DFT results

cubic TiWMoAl (space group F-43m), (110) surface, 4.4 Å thick film / rev-vdW-DF2 / DOS within ~0.2 eV of E_F: 1.048 states/eV per atom
LaPtRhGe2, (100) film, thickness t ≈ 8 Å (ordered-cell indices) / optB88-vdW / DOS within ~0.2 eV of E_F: 0.639 states/eV per atom